r2SCAN+SOC run on AmI2(001) surface [P21/c], thickness t = 7.6 Å finished: magnetization M = 2.29 Bohr magnetons per atom